CdHgZn2Te4 [Cm, #8], +2% uniaxial strain along [100], other dimensions held by LDA -> energy relative to the unstrained cell 3.160 meV/atom, uniaxial stress, positive in tension 1.642 GPa
Ca4N2ClI [R-3m, #166], -1.2% biaxial strain in the (11-20) plane by PBEsol -> energy relative to the unstrained cell 2.371 meV/atom, mean in-plane stress, positive in tension -1.596 GPa